Compound & Symmetry & Theory & Remark & Magnetic moment per atom [μB/atom] \\
\hline
Rh2Li10H7 & P-3m1 & DFT-PBEsol & - & 0.00 \\
Y2BaS4 & Cmcm & DFT (r2SCAN) & - & 0.00 \\
SrYPd2Bi3 & P4/nmm & DFT (r2SCAN) & - & 0.00 \\
CuMgGeVO6 & P-1 & r2SCAN+U & - & 0.00 \\
Ni8Co & I4/mmm & DFT (r2SCAN) & - & 0.87 \\
Mg2Zn2NiO5 & R-3m & r2SCAN+U & the magnetic order is undecided & 0.00 \\
PbHgCs2 & I-42d & DFT (r2SCAN) & - & 0.00 \\
GaWSi & P4/nmm & DFT (r2SCAN) & - & 0.00 \\
Mn2SiTe4 & P-4m2 & r2SCAN+rVV10 & - & 0.00 \\
AgCsI2 & Cmcm & DFT (r2SCAN) & - & 0.00 \\
Te2S5 & P212121 & r2SCAN+rVV10 & - & 0.00 \\
VMg2Se4F & Pnnm & r2SCAN+rVV10 & - & 0.00 \\
CoTaAs2 & P63/mmc & DFT (r2SCAN) & - & 0.00 \\
GaFe4Sb & P3m1 & r2SCAN+rVV10 & - & 1.58 \\
RhFe3Si4 & R3 & DFT (r2SCAN) & the magnetic order is undecided & 0.40 \\
HfCuO3 & P63/mmc & DFT (r2SCAN) & the magnetic order is undecided & 0.03 \\
SrVO3F & P-62c & DFT (r2SCAN) & - & 0.00 \\
ZnCuMnP2 & P2/m & r2SCAN+rVV10 & - & 0.83 \\
ScSiSe & P-3m1 & r2SCAN+rVV10 & - & 0.00 \\
CBi & Fmmm & r2SCAN+rVV10 & - & 0.00 \\
InMoO3 & C2/m & r2SCAN+rVV10 & - & 0.00 \\
Nb3InO6 & P-1 & DFT (r2SCAN) & - & 0.00 \\
Fe2MnY3C6 & Amm2 & DFT (r2SCAN) & - & 0.51 \\
TiTaNb2C4 & R-3m & DFT (r2SCAN) & - & 0.00 \\